Calculated properties

β-Si3N4, Al_Si-C_Si pair, net spin 1 μB at charge 0 and 0 μB at charge -1, in a metastable form at charge 0 by DD-r2SCAN + one-dimensional multiphonon theory with HSE06 coupling (remark: from an extrapolated curve; near or past the s-wave limit, so it only shows fast capture; such values missed their lab check badly, and real capture can be far faster) => direct multiphonon capture cross-section at 300 K (hole capture at charge -1) 4.4e-14 cm²
HfAl2O5 glass, reaction Hf-O + H2 → Hf-H + H-O of one molecule with one Hf-O bond, at one 2.09 Å bond picked for a low transition state, with the attacked Hf bonded to 6 O, and the leaving O to 2 Al and 1 Hf at angles of 99° and 111° to the bond, at the transition state by r2SCAN+rVV10 (remark: a learned potential made the glass; other bonds change too; the attacked bond doesn't fully break) => distance from the attacked Hf to the leaving O 2.27 Å, distance from the attacked Hf to the molecule's attacking H 2.83 Å, distance from the molecule's attacking H to the transferred H 1.22 Å, distance from the leaving O to the transferred H 1.03 Å
B4 ZnO, Al_Zn-Na_Zn pair, charge 0, C1 symmetry by RPBE at r2SCAN's lattice => mean distance from Al to 4 O neighbours (for the defect's Al) 1.784 Å
amorphous Ga-Zn-O with Ga:Zn = 5:1, Ga atom (bonded to 4 O; 3.27 Å from the defect) at an O vacancy with one H 2.1 Å away (charge -1; as H on metal; the missing O was bonded to 3 Ga; the metals nearest to the vacant site are Ga at 1.5 Å, Ga at 1.7 Å, Ga at 2.5 Å, Ga at 3.5 Å and Zn at 3.5 Å) by r2SCAN meta-GGA (remark: not checked against measurements; a learned potential made the glass; metals trap two of the electrons; without the cell's charged background, about 0.2 eV higher per unit of positive charge; with the core hole its sign may differ) => initial-state Ga 1s binding-energy shift (relative to its element's mean in the defect-free film) -0.17 eV, initial-state Ga 1s binding-energy shift (relative to the same atom without the defect) -0.35 eV
zinc-blende AlAs in F-43m, Te on As's site next to interstitial H, charge 0, C3v symmetry by HSE06 at r2SCAN's lattice => bond length H-Al (at the defect, 64-site cell, one k-point) 1.677 Å
breakdown of Ru(CO)5 already adsorbed on ruthenium (0001) into Ru(CO)4* and CO* by harmonic transition-state theory on rev-vdW-DF2 (remark: this method missed its lab check on barriers; a ligand is bound by another atom than usual; it probably has a faster way to split) => log10 of the forward rate constant in s⁻¹ (200 °C) 12.5, log10 of the forward rate constant in s⁻¹ (300 °C) 12.6, log10 of the forward rate constant in s⁻¹ (400 °C) 12.6
a-InGaZnO (In:Ga:Zn = 1:3:6), Zn atom (bonded to 4 O; 3.79 Å from the defect) at an O vacancy holding one H (charge -1; as H on metal; the missing O was bonded to 2 Ga and 2 Zn; nearest metals Zn at 1.8 Å, Zn at 2.2 Å, Ga at 2.7 Å, Ga at 3.1 Å and Ga at 3.4 Å) by r2SCAN meta-GGA (remark: not checked against measurements; a learned potential made the glass; it may ionize in a larger cell; metals trap two of the electrons, and in HSE06 such forms are almost never as stable as charge +1; without the cell's charged background, about 0.2 eV higher per unit of positive charge; with the core hole its sign may differ) => initial-state Zn 1s binding-energy shift (relative to its element's mean in the defect-free film) -0.19 eV, initial-state Zn 1s binding-energy shift (relative to the same atom without the defect) 0.07 eV
baddeleyite-type HfO2, Ca_Hf-Nb_Hf pair, charge -1 by r2SCAN meta-GGA (remark: such values missed their lab check) => initial-state O 1s binding-energy shift from the perfect crystal (one atom 1.3 Å from the defect's centre) -0.08 eV, initial-state O 1s binding-energy shift from the perfect crystal (one atom 1.4 Å from the defect's centre) 0.27 eV, initial-state O 1s binding-energy shift from the perfect crystal (one atom 2.4 Å from the defect's centre) 0.43 eV, initial-state O 1s binding-energy shift from the perfect crystal (one atom 2.6 Å from the defect's centre) -0.88 eV, initial-state O 1s binding-energy shift from the perfect crystal (one atom 2.7 Å from the defect's centre) -0.18 eV, initial-state O 1s binding-energy shift from the perfect crystal (one atom 2.8 Å from the defect's centre) -0.48 eV